Computed values

## monoclinic hafnium dioxide, W substitutional on Hf, charge -1, spin 3/2, about C1 symmetry, nucleus: Hf with 7 O at 2.04 to 2.24 Å, 3.15 Å from the atom with the most spin
HSE06 results
remark: hardly checked against measurements for such a metal; the isotropic part lacks core polarization
¹⁷⁷Hf HFC principal value A_ii (lowest in magnitude): 7.11 MHz
intermediate-magnitude principal value of the ¹⁷⁷Hf hyperfine tensor: 7.34 MHz
largest-magnitude principal value of the ¹⁷⁷Hf hyperfine tensor: 7.72 MHz